{"formula": "B* on Al/Co-terminated CoAl(110)", "case": "1.5 B atoms/nm², most stable site", "xc": "rev-vdW-DF2", "Δz of B from the topmost clean-surface atoms (positive outward) [angstrom]": 1.01, "distance between B and the closest Co atom [angstrom]": 1.83, "QTAIM charge of B [e]": -0.51}
{"formula": "low-cristobalite SiO2(101) (single-silanol coverage: 4.9 nm⁻²)", "case": "band of the bend of OH bonded to Hf and Si (one mode per cell) at the reacting site before the step O-HfCl3* + H2O → O-HfCl2(OH)* + HCl (earlier: HfCl4 binds at O-H and loses Cl as HCl), 1.6 nm² cell", "xc": "rev-vdW-DF2", "remark": "not checked against measurements", "IR intensity per cell from the dynamic dipole normal to the surface [km/mol]": 110}
{"formula": "amorphous In-Ga oxide (In:Ga = 1:5)", "case": "O atom (neighbours Ga at 1.79 Å (which has 4 O), In at 2.00 Å (4 O); 2.5 Å from the defect) at an O vacancy (charge +2; the missing O was bonded to 4 Ga; nearest metals Ga at 2.2 Å, Ga at 2.3 Å, Ga at 3.1 Å, Ga at 3.1 Å and Ga at 3.1 Å), 1 eV broadening, energy scale calibrated to ZnO's measured peak", "xc": "r2SCAN with half a core hole", "remark": "such values missed their lab check; a learned potential made the glass; includes a lasting rearrangement of the glass", "rising-edge energy at 0.25 Mb in the O K-edge absorption spectrum [eV]": 530.08, "spectral centroid Ec of the oxygen K-edge absorption in the range 528 to 548 eV [eV]": 538.23, "O K-edge XAS peak position (1st of 5 peaks) [eV]": 531.3, "energy of the 2nd of 5 maxima in the oxygen K-edge X-ray absorption spectrum [eV]": 533.0, "O K-edge photoabsorption peak location (no. 3 of 5) [eV]": 535.6, "photon energy of the 4th of 5 absorption maxima at the oxygen K edge [eV]": 539.0}
{"formula": "the gas-phase protolysis Al(CH3)3 + HBr → Al(CH3)2Br + CH4", "xc": "transition-state theory with Eckart tunneling on PW6B95-D3(BJ)//ωB97X-D3(BJ)", "remark": "the same calculation in ωB97M-V missed its lab check on rates; overstated, as the saddle lies below the reactants", "log₁₀ of the rate coefficient in cm³ molecule⁻¹ s⁻¹ at 100 °C in the high-pressure limit": -12.6, "log₁₀ of the rate coefficient in cm³ molecule⁻¹ s⁻¹ at 200 °C in the high-pressure limit": -12.7, "log₁₀ of the rate coefficient in cm³ molecule⁻¹ s⁻¹ at 300 °C in the high-pressure limit": -12.6, "log₁₀ of the rate coefficient in cm³ molecule⁻¹ s⁻¹ at 400 °C in the high-pressure limit": -12.6}
{"formula": "wurtzite aluminium nitride", "case": "Ti_{Al}–Sc_{Al} center, charge -1, spin 1, about Cs symmetry, nucleus: Sc with 4 N at 2.05 to 2.09 Å, part of the defect, 2.85 Å from the atom with the most spin", "xc": "DD-PBE0 on HSE06 geometries", "remark": "transition-metal guests' couplings missed their lab check; the orbital term is left out, and may be large", "isotropic ⁴⁵Sc hyperfine coupling constant A_iso [MHz]": -7.16, "axial ⁴⁵Sc HFC parameter b (A∥ = A_iso + 2b) [MHz]": 4.50}
{"formula": "the reaction Rh(EtCp)(chd)* → Rh(EtCp)* + chd* on Rh(211)", "case": "chd: 1,3-cyclohexadiene", "xc": "RPBE//rev-vdW-DF2", "remark": "an adsorbate's ring lies on the surface, and has nearly left its metal; DFT didn't follow the whole path", "Ea from the adsorbed reactant [eV]": 0.04}
{"formula": "β-Si3N4", "sg": "P63/m", "case": "Al on Si's site next to Mg on Si's site, in its lowest form at each charge", "xc": "HSE06", "remark": "the supercell may bias an open shell's anisotropy; not checked against measurements", "lowest eigenvalue of the elastic dipole tensor in charge state 0 (positive for lattice expansion) [eV]": 8.9, "second-largest principal component of the elastic dipole tensor for charge state 0 (positive if the defect expands the lattice) [eV]": 13.7, "maximum eigenvalue of the elastic dipole tensor Pij for q = 0 (positive = expansive) [eV]": 29.5}
{"formula": "amorphous GaZnO_x (Ga/Zn = 5/1)", "case": "O atom (bonded to 2 Ga and 1 Zn; 3.10 Å from the defect) at an O vacancy with one H 3.9 Å away (charge -1; as H on metal; the missing O was bonded to 2 Ga and 2 Zn; the metals nearest to the vacant site are Ga at 1.4 Å, Ga at 1.7 Å, Ga at 2.1 Å, Ga at 3.0 Å and Ga at 3.6 Å)", "xc": "HSE06 on r2SCAN geometries", "remark": "such values missed their lab check; a learned potential made the glass; metals trap two of the electrons", "NQCC C_Q for ¹⁷O [MHz]": 6.04}
{"formula": "adsorbate-free Pd(111)", "case": "surface Pd atom (bonded to 9 Pd, and to O of the adsorbate; level with the adsorbate-free surface's top heavy atom; one of 3 alike) beside the adsorbed product of the step H2O → OH* + H* (H2O dissociates at a bond to H), coverage 0.95 per nm²", "xc": "r2SCAN on r2SCAN+rVV10 geometries", "remark": "the product may have lower forms", "initial-state Bader charge of Pd (no core hole) [e]": 0.14, "Bader charge of Pd with the core hole (hole charge included) [e]": 0.29}
{"formula": "AlN in the NaCl (B1) structure containing 4.17% beryllium and 4.17% silicon on the metal sites", "case": "stress-free, one quasi-random Al44Be2Si2N48 cell", "xc": "r2SCAN+rVV10", "effective coordination number of aluminum": 6.0, "average bond length of Al [angstrom]": 2.012, "effective coordination number of silicon": 5.9, "average bond length of Si [angstrom]": 1.931, "effective coordination number of beryllium": 3.9, "average bond length of Be [angstrom]": 1.852}
{"formula": "elemental silicon (Si)", "sg": "Fd-3m", "case": "interstitial germanium atom at the Frank partial dislocation bounding an extrinsic stacking fault, Burgers vector 1/3⟨111⟩, line along ⟨110⟩, fault plane (111), core structure: 5/7 ring, with every atom fourfold, one defect per 15.4 Å of line", "xc": "HSE06 on r2SCAN geometries", "remark": "the same calculation in r2SCAN missed its lab check; the core shifts or is rebuilt, so it depends on the defects' spacing", "defect–dislocation interaction energy at EF = Eg/2 above the VBM, attraction counted as positive, charge 0 at the core and +2 in bulk [eV]": 2.96, "defect–dislocation interaction energy at defect charge q = 0, with attraction counted as positive [eV]": 3.06}
{"formula": "zincblende aluminium antimonide", "case": "Pd_{Al} defect", "xc": "r2SCAN+rVV10 with HSE06 band edges", "remark": "a charge may not be stable; a further charge may be stable", "lower limit of the stable charge states [e]": -3}
{"formula": "amorphous In-Ga oxide (In:Ga = 1:1)", "case": "In atom (with a share of the trapped electrons; neighbours O at 2.17, 2.18, 2.19 and 2.30 Å; nearest metal In at 2.87 Å; 2.07 Å from the defect) at an O vacancy holding one H (charge -1; as H on metal; the missing O was bonded to 4 In; nearest metals In at 2.0 Å, In at 2.1 Å, In at 2.3 Å, In at 2.4 Å and In at 3.8 Å)", "xc": "LAK on r2SCAN geometries", "remark": "such values missed their lab check, which had only other elements; a learned potential made the glass; it may ionize in a larger cell; metals trap two of the electrons, and in HSE06 such forms are almost never as stable as charge +1", "QCC C_Q for In-115 [MHz]": 347, "quadrupolar asymmetry": 0.62}
{"formula": "Si4O5N2/Si(001) interface", "case": "Si atom (bonded to 2 O at 1.65 to 1.68 Å, 1 N at 1.79 Å and 1 Si at 2.43 Å; 2.1 Å from the defect's centre; 1.5 Å into the amorphous Si4O5N2 from the interface) at an O vacancy with added H (charge +1; 0.1 Å into the Si from the interface) in a stack", "xc": "PBEsol ΔSCF on HSE06 geometries", "remark": "atoms' shifts narrowly missed their lab check; one small model of the interface; the frozen core made Si's shifts 12% too large in test molecules; includes this model's interface dipole", "silicon 2p core-electron binding energy relative to its average inside the Si with the defect absent [eV]": 3.27, "initial-state component of the Si 2p binding-energy shift, referenced to the average peak position inside the pristine silicon [eV]": 2.27, "ΔBE(Si 2p), final-state term, w.r.t. mean line inside defect-free Si [eV]": 1.00}
{"formula": "gaseous SnMe(OMe)2", "case": "name: dimethoxo(methyl)tin", "xc": "G0W0@ωB97X-D3(BJ)//ωB97X-D3(BJ)", "remark": "not checked against measurements", "binding energy of occupied level 13 counted down from the HOMO, degenerate levels counted once [eV]": 15.4, "binding energy of occupied level 14 counted down from the HOMO, degenerate levels counted once [eV]": 16.6, "binding energy of occupied level 15 counted down from the HOMO, degenerate levels counted once [eV]": 21.7, "binding energy of occupied level 16 counted down from the HOMO, degenerate levels counted once [eV]": 22.6, "binding energy of occupied level 17 counted down from the HOMO, degenerate levels counted once [eV]": 29.8, "binding energy of occupied level 18 counted down from the HOMO, degenerate levels counted once [eV]": 30.1}
{"formula": "loss of one Cl atom from adsorbed RuCl4 to the Ru(0001) surface, leaving RuCl3* and Cl*, at a C2H5 precoverage of 4.9 per nm²", "case": "1.02 nm² cell", "xc": "r2SCAN+rVV10//rev-vdW-DF2", "remark": "the same calculation in rev-vdW-DF2 missed its lab check on clean surfaces' barriers; the layer rearranges into a higher form than its reference, and a lower one may exist; the layer has a lower arrangement that the search missed; the barrier may be too high, as the path starts above the reactants' lowest state; the search may have missed a lower arrangement of the layer; may be bound too weakly, as this method favours another spin", "Ea from the adsorbed reactant [eV]": 1.10}